Calculated properties

NbMoSe<sub>2</sub>Te<sub>2</sub> (P-6m2), neutral Nb vacancy (V<sub>Nb</sub>), 24-atom simulation cell, with respect to the elemental phases / rev-vdW-DF2 / E<sub>form</sub>: 4.3 eV
In<sub>2</sub>O<sub>3</sub> (Pbca), neutral O self-interstitial (O<sub>i</sub>), O-rich limit, 40-atom supercell / r²SCAN / E<sub>form</sub>: 1.8 eV
Cd<sub>2</sub>ZnTe<sub>3</sub> (I-4m2), neutral Te-on-Zn antisite defect (Te<sub>Zn</sub>), 30-atom simulation cell, with respect to the elemental phases / GGA-PBEsol / E<sub>form</sub>: 2.1 eV
WMo<sub>2</sub>TaN<sub>4</sub> (P-6m2), neutral N vacancy (V<sub>N</sub>) (next to 3 Mo and 3 Ta), 32-atom simulation cell, with respect to the elemental phases / optB88-vdW (remark: doubtful: it includes the strain energy of another functional's geometry) / E<sub>form</sub>: 3.5 eV
Ta<sub>2</sub>PdS<sub>6</sub> (C2/m), neutral interstitial H (H<sub>i</sub>), 27-atom simulation cell, with respect to the elemental phases / rev-vdW-DF2 / E<sub>form</sub>: 0.2 eV
face-centered cubic Pd, neutral monovacancy (V<sub>Pd</sub>), 27-atom simulation cell, with respect to the elemental phases / SevenNet-0 (machine-learned potential) / E<sub>form</sub>: 0.9 eV; vs experiment: Pd (fcc, Fm-3m): vacancy formation energy 1.85 eV
cinnabar-type HgO, neutral O self-interstitial (O<sub>i</sub>), Hg-rich chemical potentials, 24 atoms per supercell, biaxial ε<sub>∥</sub> = -0.75% in (0001) / PBE+D3(BJ) / E<sub>form</sub>: 1.9 eV
α-quartz SiO<sub>2</sub>, neutral O vacancy (V<sub>O</sub>), Si-rich limit, 27-atom supercell / PET-OMat-S (machine-learned potential) / E<sub>form</sub>: 1.1 eV